First-principles data

| Formula | System | Functional | Remark | Result |
|---|---|---|---|---|
| the reaction CH2C(O)CHCC(CC)CC* → CH2C(O)CHCC(C)CC* + C* on Ru(10-11) | - | rev-vdW-DF2 | not checked against measurements | ΔE_rxn (species adsorbed separately) -0.70 eV |
| clean GaN (10-10) facet | reaction SiH2Cl2(g) → SiH2Cl* + Cl* (dissociative adsorption; SiH2Cl goes to the N atom and Cl to the Ga atom) at two bonded surface atoms (bare Ga and bare N), 1.32 nm² cell | RPBE//r2SCAN+rVV10 | not checked against measurements | energy of the product relative to the separated reactants -1.70 eV |
| MoO(OH)* dissociation to MoO2* + H* at the (321) surface of molybdenum | - | rev-vdW-DF2 | this method puts whole depositions too far uphill | ΔE_rxn (species adsorbed separately) -1.37 eV |
| surface reaction CCHCHCHCCHC_ads → CCHCHCHC_ads + CHC_ads over Ir(111) | - | RPBE//rev-vdW-DF2 | not checked against measurements | ΔE_rxn (species adsorbed separately) 0.14 eV |
| AlH(N(CH3)3)* → Al(N(CH3)3)* + H* on the Al/Ni-terminated NiAl(110) surface | - | RPBE//rev-vdW-DF2 | this method puts whole depositions too far uphill | ΔE_rxn (species adsorbed separately) 0.01 eV |
| surface reaction Rh(CH2CHCH2)(CO)2_ads → Rh(CH2CHCH2)(CO)_ads + CO_ads over Rh(211) | - | rev-vdW-DF2 | this method puts whole depositions too far uphill | ΔE_rxn (species adsorbed separately) -0.39 eV |
| TiN(111) terminated by a full O overlayer where the next N plane would sit, with one H per three O | reaction O-H* + RuCpEt(CO)2 → O-Ru(C5H5)(CO)2* + C2H6 (RuCpEt(CO)2 = dicarbonyl(cyclopentadienyl)(ethyl)ruthenium), 0.93 nm² cell | RPBE//r2SCAN+rVV10 | not checked against measurements | ΔE, separated reactants → separated products 0.09 eV |
| bare Cu(111) | reaction Ru(dmbd)(CO)3 → Ru(CO)3* + dmbd* (Ru(dmbd)(CO)3 = tricarbonyl(2,3-dimethylbutadiene)ruthenium) at a full inhibitor layer of 3-hexyne (bound by hexyne → C6H9* + ½ H2; 2.7 per nm²), less one molecule per cell,, 1.48 nm² cell | rev-vdW-DF2//r2SCAN+rVV10 | not checked against measurements; the inhibitors move aside, over an unknown barrier | ΔE_rxn (separated reactants → adsorbed products) -0.64 eV |
| the reaction Mo(PF3)6* → Mo(PF3)5* + PF3* on Si-terminated hexagonal MoSi2(10-11) | - | r2SCAN+rVV10//rev-vdW-DF2 | this method puts whole depositions too far uphill | ΔE_rxn (species adsorbed separately) -0.80 eV |
| decomposition of chemisorbed or physisorbed CH3N(CH)CH3 to surface-bound CH3N(C)CH3 and H on Al/Co-terminated CoAl(110) | - | optB88-vdW//rev-vdW-DF2 | not checked against measurements | ΔE_rxn (species adsorbed separately) -1.09 eV |
| reaction Co(CH2CHCH2)* + O* → Co* + CH2CHCH2O* on Co(0001) | - | r2SCAN+rVV10//rev-vdW-DF2 | this method puts whole depositions too far uphill | ΔE_rxn (species adsorbed separately) 0.49 eV |
| H/Si(100)-(2×1) at one H per dimer atom | reaction Si-H* + Ru(EtCp)(dmpd) → Si-Ru(dmpd)* + EtCpH (with further changes of bonds; Ru(EtCp)(dmpd) = (2,4-dimethylpentadienyl)(ethylcyclopentadienyl)ruthenium), 1.18 nm² cell | r2SCAN+rVV10 | not checked against measurements; other bonds change too | ΔE, separated reactants → separated products 0.55 eV; desorption energy of the gaseous by-product 0.22 eV |